First-principles data

4H-SiC in P63mc, Sc on Si's site next to vanadium (V, which isn't a vacancy) on Si's site, in its lowest form at each charge / HSE06 (remark: a charge isn't stable at this strain; not checked against measurements) / formation enthalpy change of the defect in charge state +1 with +2% equibiaxial strain in the (001) plane, Fermi energy at the valence-band edge: -606 meV